Calculated properties

Formula	Space group	Method	Result
NbSn2TeS3Se2	Cm	r2SCAN+D3(BJ)	mean distance from S to its 3 nearest neighbours 2.563 Å; mean distance from Te to its 3 nearest neighbours 2.887 Å
Sn4SeS3Te4	#8	r2SCAN+rVV10	mean distance from S to its 3 nearest neighbours 2.609 Å; mean distance from Se to its 3 nearest neighbours 2.723 Å
PtPdS4	#12	r2SCAN+D3(BJ)	mean distance from S to its 3 nearest neighbours 2.383 Å
Sb4In2Se7SCl2	P1	DFT (PBEsol)	mean distance from S to its 3 nearest neighbours 2.610 Å
Mo4Se2STe5	Cm	r2SCAN+rVV10	mean distance from S to its 3 nearest neighbours 2.437 Å; mean distance from Se to its 3 nearest neighbours 2.552 Å
Hf2ZrSnSeS7	#1	r2SCAN+rVV10	mean distance from S to its 3 nearest neighbours 2.559 Å
Zr4AsS5	C2/m	r2SCAN meta-GGA	mean distance from S to its 3 nearest neighbours 2.587 Å
BiInTeS2	#6	rVV10	mean distance from S to its 3 nearest neighbours 2.740 Å; mean distance from Te to its 3 nearest neighbours 3.063 Å
ZrSn3Te4S4	#10	rev-vdW-DF2	mean distance from S to its 3 nearest neighbours 2.636 Å; mean distance from Te to its 3 nearest neighbours 2.939 Å
K2AgAuSeS	#8	r2SCAN meta-GGA	mean distance from S to its 3 nearest neighbours 2.488 Å; mean distance from Se to its 3 nearest neighbours 2.639 Å
BaAg2VSe2S2	#5	DFT (PBEsol)	mean distance from S to its 3 nearest neighbours 2.506 Å; mean distance from Se to its 3 nearest neighbours 2.562 Å
Sb4In2SeS7Cl2	#1	DFT (PBEsol)	mean distance from S to its 3 nearest neighbours 2.618 Å